{"formula": "(0001)-oriented β-Si₃N₄ with 6.0 NH₂ and 6.0 NH surface species per nm²", "case": "band of the symmetric N-H stretch of weakly hydrogen-bonded NH2 bonded to Hf and Si (the higher in wavenumber of 2 such; one mode per cell) at the reacting site before the step N-HfCl(NH2)2* + NH3 → N-Hf(NH2)3* + HCl (earlier: HfCl4 binds at N-H and loses Cl as HCl, then NH3 replaces the grafted group's Cl with NH2, releasing HCl (twice)), 1.5 nm² supercell", "xc": "r²SCAN+rVV10", "remark": "such values missed their lab check in r2SCAN+rVV10", "harmonic vibrational wavenumber ν̃ [cm⁻¹]": 3499, "harmonic frequency with H replaced by D [cm⁻¹]": 2530}
{"formula": "cuprite (red copper oxide)", "case": "N–vacancy defect pair (N_O–V_O), charge 0, Cs but nearly C2v symmetry, local vibrational mode: the 3rd highest of 3", "xc": "PBEsol at r²SCAN's lattice", "remark": "its lab check passed, but had no case like this; may lie within the host's longitudinal optical band", "ω_harm [cm⁻¹]": 674}